Calculated properties

β-gallium oxide in #12, substitutional Pd on the Ga site (PdGa), charge -1, spin 1, on the Ga site with 6 O at a mean 2.00 Å, about Cs symmetry, nucleus: Ga with 6 O at 1.89 to 2.09 Å, 3.06 Å from the atom with the most spin, mean of 2 alike / PBEsol on HSE06 geometries / ⁶⁹Ga nuclear quadrupole coupling eQV_zz/h: -6.85 MHz / Voronoi spin population of the atom: 0.000 electrons
AlGa7As8 in #216, substitutional Cu on the Ga site (CuGa), atomically ordered alloy, substitution at the 4a Wyckoff site, 4 neighbouring As atoms, average site–As distance 2.46 Å / HSE06 hybrid DFT / d_min(Cu–As), q = 0: 2.36 Å / magnitude of the Cu displacement from its lattice site for defect charge 0: 0.01 Å / d_min(Cu–As), q = -1: 2.37 Å / magnitude of the Cu displacement from its lattice site for defect charge -1: 0.03 Å / d_min(Cu–As), q = -2: 2.36 Å / magnitude of the Cu displacement from its lattice site for defect charge -2: 0.01 Å
amorphous In-Zn oxide (In:Zn = 1:3), O atom (bonded to 2 In and 2 Zn; 3.00 Å from the defect) at an O vacancy holding one H (charge +1; as H on metal; the missing O was bonded to 1 In and 3 Zn; nearest metals Zn at 2.0 Å, Zn at 2.1 Å, In at 2.4 Å, Zn at 2.8 Å and Zn at 3.4 Å) / HSE06 on r²SCAN geometries (remark: such values missed their lab check; a learned potential made the glass) / C_Q(¹⁷O): 1.49 MHz
diamond cubic silicon in #227, substitutional Zn atom paired with the Co interstitial (Zn_Si–Co_i), charge 0, spin 1/2, about Cs symmetry, nucleus: Zn with 4 Si at 2.29 to 2.60 Å and 1 Co at 2.40 Å, part of the defect, 2.4 Å from the atom with the most spin / r²SCAN on HSE06 geometries (remark: the ground state is unsure; may be spin-contaminated) / Voronoi spin population of the atom: -0.008 electrons
bare m-ZrO2(001) surface, ordered monolayer of the amine C12H27N (R-NH2 → RNH2*, R = dodecyl) / rev-vdW-DF2 (remark: this kind of calculation missed its lab check; at one density or more, includes a rearrangement of the surface) / packing density with the lower energy per molecule (2.48 vs. 3.73): 2.48 molecules/nm²
initial complex formed between RhCl2I and HI in the gas phase before protolytic cleavage to RhClI2 and HCl, triplet state / PBE0-D3(BJ)//ωB97X-D3(BJ) (remark: not checked against measurements) / ΔH(298 K) relative to separated reactants: -56.2 kJ/mol
gas-phase reaction HfEt(OMe)3 → Hf(OMe)3 + Et / a collision-limit estimate on CCSD(T)//PBE0-D3(BJ) (remark: not checked against measurements) / upper limit of log10 k∞ (k∞ in s⁻¹) at 200 °C: -12.7 / upper limit of log10 k∞ (k∞ in s⁻¹) at 300 °C: -7.0 / upper limit of log10 k∞ (k∞ in s⁻¹) at 400 °C: -2.9
InGaZnO4 in P2/m, Tc on Ga's site, Ga and Zn ordered in rows, charge +1, spin 3/2, about Cs symmetry, nucleus: In with 6 O at 2.13 to 2.23 Å, 3.66 Å from the atom with the most spin, mean of 2 alike / DD-PBE0 on HSE06 geometries (remark: the sign means little, as η is near 1) / NQCC of ¹¹⁵In: 158 MHz
In-Ga-Zn oxide (amorphous, 2:1:2 metal atomic ratio), O atom (bonded to 2 In and 1 Ga; 3.32 Å from the defect) at an O vacancy holding one H (charge +1; as H on metal; the missing O was bonded to 1 In and 3 Zn; nearest metals Zn at 1.9 Å, Zn at 2.3 Å, Zn at 2.5 Å, In at 2.8 Å and Zn at 3.8 Å) / HSE06 on r²SCAN geometries (remark: such values missed their lab check; a learned potential made the glass) / C_Q(¹⁷O): 4.68 MHz
α-cristobalite SiO2(101) with 4.9 single silanols per nm², C atom (in C2H7O3Si; bonded to 3 H and Si; one of 2 alike) of the adsorbed product of the step O-SiHMe2* + O3 → O-SiMe2(OOOH)* (earlier: SiH2Me2 binds at O-H and loses H as H2), coverage 0.61 per nm² / r²SCAN on r²SCAN+rVV10 geometries (remark: the product may have lower forms) / net Bader charge of the carbon atom in the ground state: -0.74 e / Bader charge on C in the core-hole state, including the charge of the hole: -1.43 e / ΔN_Bader of the adsorbate (core-hole state minus ground state, overestimates charge transfer): 0.08
HBr-adsorbed GaAs(110) (surface density 0.7 HBr nm⁻², no preadsorbed species), reaction HBr(g) → HBr(surface, split or whole), 1.35 nm² supercell / r²SCAN+rVV10 (remark: this method missed its lab check on metals) / mean ΔE_rxn from zero up to this coverage: -1.46 eV
tantalum (Ta) in #136, Mn interstitial (Mn_i) / optB86b-vdW on r²SCAN geometries (remark: not checked against measurements) / E_sol(Mn) vs. bulk Mn: 1.51 eV
3C-silicon carbide, Au interstitial (Au_i) / DD-RSH-CAM (remark: a lower state may be missing; spin-orbit coupling matters here, and is left out; less sure for a partly filled d or f shell; the guest may have taken a host atom's site; this method missed its lab check) / transition level ε(+2/+1) measured from the VBM: 0.78 eV / transition level ε(+2/+1) measured down from the CBM: 1.67 eV
LaCl3(10-10), reaction La* + SMe2(g) → La(SMe2)* at a top La atom (originally bonded to 8 Cl), 1.96 nm² cell / r²SCAN+rVV10 (remark: not checked against measurements) / ΔE_uptake of the ligand: -1.02 eV
amorphous In-Zn oxide (In:Zn = 1:2), Zn atom (bonded to 4 O; 2.65 Å from the defect) at interstitial H (charge -1; as a hydroxyl; nearest metals Zn at 2.2 Å, Zn at 2.4 Å, Zn at 2.5 Å, Zn at 2.5 Å and Zn at 2.6 Å) / r2SCAN meta-GGA (remark: not checked against measurements; a learned potential made the glass; it may ionize in a larger cell; metals trap two of the electrons, and in HSE06 such forms are almost never as stable as charge +1; includes a lasting rearrangement of the glass; without the cell's charged background, about 0.2 eV higher per unit of positive charge; with the core hole its sign may differ) / Zn 1s binding energy shift in the initial-state approximation, relative to the Zn mean in the pristine film: 0.05 eV / Zn 1s BE shift (initial state only, same atom, defective minus pristine): 0.30 eV
Y,Cl-codoped monoclinic ZrO2 (P21/c) with Y on 3.12% of cation sites and Cl on 1.56% of anion sites, zero external stress, random alloy modelled by one Zr31YO63Cl SQS / DFT-LDA (remark: not checked against measurements) / minimum pseudocubic lattice parameter: 5.101 Å / intermediate edge length of the pseudocubic cell: 5.216 Å / longest pseudocubic lattice parameter: 5.224 Å